DFT results

FeIr2Rh (space group I-4m2) (at 6 GPa) was studied in HSE06, where its calculated energy gap equals 0.0 eV.

TaLaBa2O6 (space group R-3, no. 148) was studied in HSE06, where its calculated energy gap equals 5.2 eV.

Within OFR2, Zn2Mg2STe3 (space group Pmm2, no. 25) (+2% uniaxial strain along [100]) is found to have a mean atomic volume of 28 Å^3/atom.

Pd2B (space group P63/mmc, no. 194) was studied in PBEsol, where its E_form equals -0.2 eV per atom.

ZnSb2S (space group R3m, no. 160) was studied in PET-OMAD-S+D3(BJ) (machine-learned potential), where its incompressibility equals 44 GPa.

Within HSE06, CdAu2Sn (space group Fm-3m) (remark: without LO-TO splitting) is found to have a maximum zone-center phonon frequency (no LO-TO splitting) of 93 1/cm.

Ca2HgZnSe4 (space group R3m) was studied in PET-MAD-S 1.6 (machine-learned potential), where its elastic tensor component C44 equals 2.95 GPa and its VRH Poisson's ratio equals 0.409.

Within HSE06, Ge2Si (space group Imma, no. 74) is found to have a calculated energy gap of 1.0 eV.

Within RPA@r²SCAN, Ag2Cu2Ni (space group Cm, no. 8) is found to have an E_form of 0.1 eV per atom.

Within HSE06, AgY2RbS4 (space group P-6m2, no. 187) is found to have a calculated direct gap Eg,dir of 3.550 eV.

Within PBEsol, α-Ti (space group P63/mmc, no. 194) (+1.2% biaxial strain in the (10-10) plane) is found to have a N(E) within ~0.2 eV of EF of 1.159 states/eV per atom, a mean Fermi velocity ⟨vF⟩ of 2.649 10⁵ m/s, a strain energy of 3.238 meV atom⁻¹ and a mean in-plane stress σ∥ (positive = tensile) of 2.342 GPa.

Within r²SCAN+D3(BJ), HfSeTe (space group P3m1) is found to have a mean atomic volume of 28 Å^3/atom.

Within HSE06, AlGaPN (space group Pmm2, no. 25) (remark: doubtful: it includes the strain energy of another functional's geometry) is found to have an E_form of -0.5 eV per atom.

Within r2SCAN, Bi2Sc6PS3 (space group C2/m, no. 12) is found to have a calculated density of 5.388 g/cm^3, a mean NN distance of 2.670 Å, a cell length a of 6.782 Å, a b of 11.70 Å, a c-axis length of 6.725 Å and a conventional-cell β of 109.7 deg.

SrBaCu2As2 (space group P-3m1) was studied in PET-OMat-S (machine-learned potential), where its GH equals 37.24 GPa, its aggregate Young's modulus Y (VRH) equals 90.80 GPa, its elastic tensor component C11 equals 121.8 GPa, its elastic tensor component C12 equals 32.27 GPa, its elastic tensor component C13 equals 26.13 GPa and its elastic tensor component C33 equals 82.27 GPa.

Within DD-RSH-CAM, ZnHgRb2F6 (space group Fm-3m, no. 225) is found to have a calculated energy gap of 6.9 eV.